crystal	symmetry	system	theory	longest Te–X distance (X = first-shell neighbor) [Å]	mean lateral strain ε_lat [%]
monoclinic Sc4TeSe5	C2, no. 5	uniaxial [100] strain of +1.2%	HSE06	2.889	-0.372